First-principles data

AgTlO2 in R-3m was studied in r2SCAN (remark: without scattering by electrons), where its r2SCAN-BTE κl ∥ a at 300 K equals 5.58 W/m·K, its r2SCAN lattice thermal conductivity κL in the b direction at 300 K from the phonon Boltzmann equation equals 5.58 W/m·K, its c-axis lattice thermal conductivity at 300 K from the Boltzmann transport equation with r2SCAN equals 8.08 W/m·K, its average LTC at 300 K excluding isotope scattering, from r2SCAN Boltzmann transport calculations equals 6.43 W/m·K and its largest principal value of the r2SCAN BTE lattice thermal conductivity tensor at 300 K equals 8.08 W/m·K.

Ba4SbAsO in I4mm was studied in r2SCAN+rVV10, where its r2SCAN-BTE κl ∥ a at 300 K equals 0.92 W/m·K, its r2SCAN lattice thermal conductivity κL in the b direction at 300 K from the phonon Boltzmann equation equals 0.92 W/m·K, its c-axis lattice thermal conductivity at 300 K from the Boltzmann transport equation with r2SCAN equals 0.63 W/m·K, its phonon MFP at 50% of cumulative κL at 300 K from the Boltzmann transport equation with r2SCAN equals 10.8 nm, its average LTC at 300 K excluding isotope scattering, from r2SCAN Boltzmann transport calculations equals 0.83 W/m·K and its four-phonon scattering fraction for heat-carrying modes at 300 K from the Boltzmann transport equation with r2SCAN equals 17.8 %.

Within r2SCAN, NdAsO4 in I41/a is found to have a r2SCAN-BTE κl ∥ a at 300 K of 9.41 W/m·K, a r2SCAN lattice thermal conductivity κL in the b direction at 300 K from the phonon Boltzmann equation of 9.41 W/m·K, a c-axis lattice thermal conductivity at 300 K from the Boltzmann transport equation with r2SCAN of 6.83 W/m·K, a phonon MFP at 50% of cumulative κL at 300 K from the Boltzmann transport equation with r2SCAN of 42.0 nm, an average LTC at 300 K excluding isotope scattering, from r2SCAN Boltzmann transport calculations of 8.64 W/m·K and a four-phonon scattering fraction for heat-carrying modes at 300 K from the Boltzmann transport equation with r2SCAN of 2.8 %.

Within r2SCAN, low cristobalite (SiO2) is found to have a r2SCAN-BTE κl ∥ a at 300 K of 4.72 W/m·K, a r2SCAN lattice thermal conductivity κL in the b direction at 300 K from the phonon Boltzmann equation of 4.72 W/m·K, a c-axis lattice thermal conductivity at 300 K from the Boltzmann transport equation with r2SCAN of 4.50 W/m·K, a phonon MFP at 50% of cumulative κL at 300 K from the Boltzmann transport equation with r2SCAN of 3.0 nm, an average LTC at 300 K excluding isotope scattering, from r2SCAN Boltzmann transport calculations of 4.67 W/m·K and a four-phonon scattering fraction for heat-carrying modes at 300 K from the Boltzmann transport equation with r2SCAN of 34.3 %. When it is measured, the thermal conductivity is 6 W/(m K) (α-cristobalite, 298 K, approximate value).